HoPtSi in Pnma | r2SCAN meta-GGA | interband ε2 (3 eV) 12 | interband ε2 (5 eV) 9.0
Ba2SrCaPt in P4/mmm | r2SCAN meta-GGA | interband ε2 (0.5 eV) 31 | interband ε2 (0.75 eV) 29 | interband ε2 (1 eV) 29 | interband ε2 (1.25 eV) 20 | interband ε2 (1.5 eV) 15 | interband ε2 (2 eV) 5.8
ScRhP in P2_1/m | r2SCAN meta-GGA | interband ε2 (0.5 eV) 41 | interband ε2 (0.75 eV) 22 | interband ε2 (1 eV) 19 | interband ε2 (1.25 eV) 13 | interband ε2 (1.5 eV) 12 | interband ε2 (2 eV) 18
MgRhPt6 in P4/mmm | r2SCAN meta-GGA | interband ε2 (3 eV) 12 | interband ε2 (5 eV) 5.0